Task: estimate the HSE result for CsYLuF7 (Amm2).
Answer: calculated E$_{gap}$ 8.88 eV

Task: estimate the GGA-PBEsol result for Zn$_{2}$AgB (R3m) (remark: without LO-TO splitting).
Answer: maximum zone-center phonon frequency (no LO-TO splitting) 479 1/cm